Calculated properties

Formula	Case	Method	Kinetic energy of OH along the surface normal at t = 5.77 fs [eV]	Kinetic energy of OH along the surface normal at t = 12.19 fs [eV]	Kinetic energy of OH along the surface normal at t = 19.66 fs [eV]	Kinetic energy of OH along the surface normal at t = 28.43 fs [eV]	Kinetic energy of OH along the surface normal at t = 38.65 fs [eV]	Kinetic energy of OH along the surface normal at t = 50.05 fs [eV]
hydroxylated monoclinic HfO2(-111) with 2.3 terminal OH and 2.3 bridging OH per nm²	recoil ejection of OH from the surface, kick along the outward normal to the group OH as a whole, which has 2 O-Hf bonds to the surface and whose O lies 1.22 Å below the highest atom, 1.31 nm² cell at 0 K, one trajectory after a recoil of 8.009 eV	r2SCAN molecular dynamics	6.82	4.90	3.36	2.32	1.69	1.30